DFT results

At the r2SCAN+rVV10 level, the (01-13) surface of trifluorosulfonium tetrafluoroborate ((SF₃)(BF₄)) (P3₁, No. 144) shows a surface energy of 0.17 J/m2.